Computed values

## Ag₃Bi₃GeS₈ (R-3m)
r²SCAN results
energy separation between the two highest valence bands: 0.10 eV

## Au₆CsRb₃S₅ (P31m)
r²SCAN+rVV10 results
energy separation between the two highest valence bands: 0.00 eV

## MgGeO3 (Pbca)
r²SCAN results
energy separation between the two highest valence bands: 0.00 eV

## ZnSe2O5 (Pbcn)
r²SCAN results
energy separation between the two highest valence bands: 0.08 eV

## Ge₂O₇Rb₆ (P2₁/c)
r²SCAN results
energy separation between the two highest valence bands: 0.00 eV

## AsBePSi (I2₁2₁2₁)
r²SCAN results
energy separation between the two highest valence bands: 0.00 eV

## GaSiAsTe (P3m1)
r²SCAN+rVV10 results
energy separation between the two highest valence bands: 0.75 eV

## Cl₆InRbSn (P312)
r²SCAN+rVV10 results
energy separation between the two highest valence bands: 1.46 eV

## As₂Ba₂Mg₂O (P6₃/mmc)
r²SCAN+rVV10 results
energy separation between the two highest valence bands: 0.00 eV

## ILuTe (P3m1)
r²SCAN+rVV10 results
energy separation between the two highest valence bands: 0.00 eV

## F₇HK₃NbO (C2/c)
r²SCAN results
energy separation between the two highest valence bands: 0.00 eV

## FO₂Rb₅ (Cmcm)
r²SCAN+rVV10 results
energy separation between the two highest valence bands: 0.00 eV

## Ca3Al2P4 (Pnnm)
r²SCAN results
energy separation between the two highest valence bands: 0.07 eV

## As₂CsMg₂Na (P4mm)
r²SCAN+rVV10 results
energy separation between the two highest valence bands: 0.00 eV

## silyl rubidium (P2₁/m)
r²SCAN results
energy separation between the two highest valence bands: 0.94 eV

## CsKO₃Sn (Cmcm)
r²SCAN results
energy separation between the two highest valence bands: 0.01 eV